Hf(N(CH3)2)2Cp(NH) adsorbed on Hf/N-terminated HfN(100) by rev-vdW-DF2 → shortest Hf-N distance (adsorbate Hf, surface N) 2.36 Å, shortest hafnium-hafnium bond from adsorbate to surface 3.26 Å, shortest N-Hf distance (adsorbate N, surface Hf) 2.08 Å, maximum Hf-N bond length within the adsorbate 2.45 Å, C–N bond distance in the adsorbate 1.47 Å, maximum Hf-C bond length within the adsorbate 2.60 Å